DFT results

rev-vdW-DF2 gives substitutional W at the Cu site 1.0 Å below the Al-terminated θ-CuAl2(001) surface (remark: this method missed its lab check on pure metals) a substitution energy (W taken from solid W, Cu returned to solid Cu) of 1.28 eV and a segregation energy (from the like site 3.5 Å deep, negative if this site is favored) of -0.68 eV.

r2SCAN+rVV10 on rescaled rev-vdW-DF2 geometries gives substitutional P at the Ta site 4.0 Å below the Al-terminated Al3Ta(110) surface (P displaced from the lattice site after relaxation) (remark: the same calculation in rev-vdW-DF2 missed its lab check on pure metals) a substitution energy (P taken from gaseous PH3 minus 3/2 H2, Ta returned to solid Ta) of 2.31 eV.

transition-state theory on rev-vdW-DF2//r2SCAN+rVV10 (no better than guessing on published processes) predicts that the initial uptake of (2,4-dimethylpentadienyl)(ethylcyclopentadienyl)ruthenium after the inhibitor acetylacetone (enol) (100 Pa; a layer with a one-molecule gap in each cell wherever it stays) on TiN(100) (bare) vs. a-Si3N4 (NH2: 4.3 nm⁻², NH: 4.3 nm⁻²) (under 10 Pa of precursor) (remark: this method missed its lab check on sticking probabilities; first steps on ideal surfaces, not a film's selectivity; one patch of a glass that a learned potential made; the slab has a lower form; this approach missed its lab check on selectivity; uptake on Si3N4 may be too low; uptake on TiN(100) may be too low) has a log10 of the uptake rate on TiN(100) over that on Si3N4 (250 °C) of -38.7 and a log10 of the uptake rate on TiN(100) over that on Si3N4 (350 °C) of -33.5.

PBEsol ΔSCF on r2SCAN+rVV10 geometries predicts that a Cl atom (bonded to 2 Zr of the surface) of the adsorbed product of the step MoO2Cl2 → MoO2Cl* + Cl* on clean monoclinic ZrO2(-111) surface (surface concentration Γ = 0.75 nm⁻²) (remark: not checked against measurements; the product may have lower forms) has a core-level Cl 2p3/2 binding-energy shift (relative to Cl bonded to Mo in gaseous MoO2Cl2) of -3.28 eV.

DFT (PBEsol) predicts that O_i in a stack of amorphous HfO2 between W(110) electrodes at 6.2 excess O per square nanometre (3.4 angstrom beneath interface no. 1 within the electrode, 8.8×10¹³ per square centimetre) (remark: one site in one model; includes a wider rearrangement of the stack; only its sign was checked against measurements) has a shift of the electron barrier (positive if the effective work function rises) of -0.02 eV.

optB88-vdW//rev-vdW-DF2 predicts that scission of surface-bound Al(CH2CHCH2)Cl2 into surface-bound AlCl2 and CH2CHCH2 on the Al/Co termination of CoAl(110) (remark: the same calculation in rev-vdW-DF2 missed its lab check; the saddle has no imaginary mode on a rigid slab; the top lies below the separated reactants or products) has an activation barrier from the adsorbed reactant of -0.01 eV and an energy of the transition state relative to the gas-phase reactant of -2.85 eV.

r2SCAN-D4//ωB97X-D3(BJ) predicts that the gas-phase dissociative electron attachment e⁻ + AlMe2(NCO) → AlMe(NCO)⁻ + CH3 (remark: not checked against measurements) has a thermochemical threshold energy at 0 K of 1.94 eV.

PBE0-D3(BJ) predicts that gaseous [ScBr3]2 has a shortest Sc-Br distance (centre to ligand) of 2.408 Å, a longest Sc-Br distance (centre to ligand) of 2.614 Å, an intrinsic atomic orbital charge on the central Sc of 1.12 e, a Bader charge on the central Sc of 1.91 e and a distance between the two central atoms of 3.660 Å.

HSE06 + Boltzmann transport with a constant mean free path predicts that delta-AuSn in P6_3/mmc (structure optimized with r2SCAN) (remark: the same calculation in r2SCAN missed its lab check) has an apparent carrier density from the size of the mean Hall coefficient at 295 K of 4.24 ×10²² cm⁻³ and a Hall mobility at 295 K per nm of mean free path of 1.34 cm²/(V s).

r2SCAN ΔSCF on HSE06 geometries predicts that a Hf atom (bonded to 7 O at 2.06 to 2.27 Å; 5.8 Å into the amorphous HfO2 from the interface) in a stack of amorphous HfO2 on an amorphous Al2O3 substrate (remark: atoms' shifts narrowly missed their lab check; one small model of the interface; the frozen core made Hf's shifts 21% too large in test molecules) has a core-level Hf 4f binding-energy shift (relative to the mean line inside the amorphous HfO2) of 0.12 eV.

HSE06 ΔSCF gives an O atom (bonded to 1 H at 0.97 Å, 2 In at 2.13 to 2.18 Å and 1 Hf at 2.49 Å; bonded to the added H; 0.7 Å into the amorphous In2O3 from the interface) at an O vacancy with added 2 H (charge +4; 2.1 Å into the amorphous In2O3 from the interface) in a stack of amorphous HfO2 on amorphous In2O3 (remark: atoms' shifts narrowly missed their lab check; one small model of the interface; the passivant doesn't stay bonded at the defect) a core-level O 1s binding-energy shift (relative to the same atom without the defect) of 3.00 eV.

transition-state theory on HSE06-D3(BJ)//r2SCAN+rVV10 gives MoCl5 adsorbed on a full inhibitor layer of methanethiol (bound by MeSH + OH* → CH3S* + H2O; 4.5 per nm²) on amorphous Al2O3 with 7.2 OH per nm² (1.11 nm² cell) (remark: not checked against measurements; one patch of a glass that a learned potential made; the slab has a lower form; with estimated vibrations) a Arrhenius activation energy of molecular desorption (400 °C) of 1.57 eV, a log10 of the rate constant of molecular desorption in s⁻¹ (250 °C) of 4.3, a log10 of the rate constant of molecular desorption in s⁻¹ (400 °C) of 7.6 and a log10 of the rate constant of molecular desorption in s⁻¹ (550 °C) of 9.8.